At the r2SCAN level, Ca2Cu2SbAs (space group P-6m2) shows a formation energy per atom of -0.84 eV/atom. According to r2SCAN+U, NaCaCeF6 (space group P3) has a convex hull distance ΔE_hull of 0.0 meV/atom and a crystallographic density Dx of 4.48 g cm⁻³. According to r2SCAN+rVV10, potassium calcium holmium bromide (KCaHoBr6) (space group P-31c, no. 163) has an average Bader volume of K of 22.2 Å^3, an average Bader volume of Ca of 13.7 Å^3, an average Bader volume of Ho of 15.5 Å^3 and an average Bader volume of Br of 43.0 Å^3. According to r2SCAN, titanium vanadium boride (TiVB3) (space group Cmcm, no. 63) has a V/N of 8.7 Å³/atom. According to r2SCAN, barium samarium titanium oxide (BaSm2Ti3O10) (space group Cmcm, no. 63) (remark: 4f levels left out) has a convex hull distance ΔE_hull of 18 meV/atom and a crystallographic density Dx of 5.95 g cm⁻³. At the r2SCAN level, the Mössbauer signal from 57Fe nuclei in Li4FeNbPo2O12 (space group P1, no. 1) shows a Fe Mössbauer isomer shift with respect to α-iron of 0.38 mm/s, a Fe quadrupole splitting of 0.40 mm/s, a Vzz at the Fe nucleus of 2.36 ×10²¹ V/m², a (Vxx − Vyy)/Vzz at the Fe site of 0.38 and a spin magnetization integrated over the Fe atomic sphere of 3.65 Bohr magnetons. According to r2SCAN, intermetallic LiZrPt (space group Cmcm, no. 63) has a zirconium 4d density of states at the Fermi energy per eV per zirconium atom of 0.87 and a platinum 5d density of states at the Fermi energy per eV per platinum atom of 0.16. At the r2SCAN level, intermetallic Ni4Ga3Al (space group P4/mmm, no. 123) (remark: metallic, and in good metals electrons carry most of the heat) shows a K/μ of 3.04, a longitudinal speed of sound of 5.58 km s⁻¹, a speed of sound (transverse waves) of 2.67 km s⁻¹, a vm of 3.00 km s⁻¹, a characteristic Debye temperature Θ of 391 K and a minimum lattice contribution to the thermal conductivity of 1.2 W m⁻¹ K⁻¹. According to HSE06, SrHfSi3O9 (space group P-6c2, no. 188) has a calculated band gap Eg of 6.55 eV. According to r2SCAN, La3Ta2As2N4 (space group I4/mmm) has an average Bader volume of La of 19.3 Å^3, an average Bader volume of Ta of 13.2 Å^3, an average Bader volume of As of 28.7 Å^3 and an average Bader volume of N of 13.5 Å^3. According to r2SCAN+rVV10, Pb4SeS3 (space group Cmmm, no. 65) has a centroid of the occupied S 3p PDOS (E_VBM = 0) of -2.75 eV. According to r2SCAN, copper zinc germanide (Cu3ZnGe) (space group P-1, no. 2) has an absorptive part of the interband relative permittivity at 3 eV of 9.5 and an absorptive part of the interband relative permittivity at 5 eV of 7.6. At the r2SCAN+rVV10 level, BaMgP (space group P4/nmm) shows a minimum Mg–P interatomic distance of 2.59 Å and a minimum Ba–P interatomic distance of 3.43 Å. According to r2SCAN, BaCuSi2As3 (space group Pnma) has a mean net atomic charge of Ba from Bader analysis of 1.42 e, a mean net atomic charge of Cu from Bader analysis of 0.13 e, a mean net atomic charge of Si from Bader analysis of 0.86 e and a mean net atomic charge of As from Bader analysis of -1.09 e. According to r2SCAN+U, barium calcium vanadium fluoride (BaCa2VF8) (space group P2/m, no. 10) has a bulk modulus of 68 GPa. According to r2SCAN+U, sodium iron oxide (Na5FeO4) (space group Pbca, no. 61) has a mh* along a of 13 m0 and a hole effective mass along [010] of 26 m0. At the r2SCAN level, indium iridium oxide (In2Ir2O7) (space group Fd-3m, no. 227) shows an avg. spin mag. moment per Ir (own + induced) of 0.99 Bohr magnetons. At the r2SCAN level, terbium palladium germanide (TbPd2Ge) (space group Pnma, no. 62) shows a Re(ε) at 633 nm of 2.8 and an optical dielectric constant (imaginary part, 633 nm) of 24. At the r2SCAN level, copper iridium oxide (Cu3Ir4O12) (space group Im-3, no. 204) shows a density of states at the Fermi energy including spin-orbit interaction of 0.70 per eV per atom and an E_coh with spin-orbit coupling of 4.57 eV/atom. At the r2SCAN level, RbNbO(P2O7) (space group P21/c) shows a V/N of 15.6 Å³/atom. According to r2SCAN, lanthanum platinum phosphide (LaPt2P2) (space group P4/nmm, no. 129) has an absorptive part of the interband relative permittivity at 3 eV of 13 and an absorptive part of the interband relative permittivity at 5 eV of 9.0. At the r2SCAN level, SrNiSiN (space group P4/nmm, no. 129) shows an interband ε2 averaged over 800–2500 nm of 12. At the r2SCAN+U level, manganese rhodium iridium oxide (MnRh2IrO8) (space group Cmmm, no. 65) shows a saturation magnetic polarisation Js of 0.14 T and a DOS spin polarization at EF of 14 %. At the r2SCAN level, intermetallic Sc5Zn4In (space group P4/mmm, no. 123) shows a number of electrons in occupied 5p states per In atom of 2.6 and an occupied In 5p band center relative to the Fermi level of -2.53 eV. According to r2SCAN, intermetallic Fe2RhCu (space group I4/mmm, no. 139) has a CIELAB lightness L* of 81, a colour parameter a* of 2, a color parameter b* of 2 and a CIELAB chroma C* of 3. According to r2SCAN, intermetallic ZrAgZnIn (space group Pmmm, no. 47) has a C44 of 50.4 GPa, a C55 of 73.7 GPa and a C66 of 65.5 GPa. According to r2SCAN+rVV10, Cs2PuO2Br4 (space group P21/c, no. 14) has a convex hull distance ΔE_hull of 65 meV/atom, a cohesion energy of 3.97 eV/atom, a crystallographic density Dx of 4.89 g cm⁻³ and a formation energy E_f calculated with spin–orbit coupling (SOC) of -2.123 eV/atom. According to r2SCAN+U+rVV10, C4H16Mo4N2O14 (space group P-1) has a calculated band gap Eg of 3.01 eV. According to r2SCAN, CaCuGe2 (space group Cmcm) has an unscreened intraband plasma energy of 4.98 eV, a minimum unscreened plasma energy over polarizations of 1.96 eV, a lowest plasmon frequency of 14.90 eV, a total solar absorptance of an opaque surface of 43 %, a daylight transmission at 10 nm thickness of 35 % and a hyperbolic window width of 0.00 eV. According to r2SCAN, Hf3Zr3GeSb2 (space group P-62m) has a V/N of 21.5 Å³/atom. According to r2SCAN, Pd9Ga2Bi (space group P4/mmm) has an interband ε2 averaged over 800–2500 nm of 41. According to r2SCAN+rVV10, Cs4In2S5 (space group P-1) has an average Bader volume of Cs of 38.6 Å^3, an average Bader volume of In of 19.1 Å^3 and an average Bader volume of S of 36.8 Å^3.